Calculated properties

[PBE] hexagonal La₂O₃, (0001) slab, 18.1 Å thick layer: ionization potential = 5.3 eV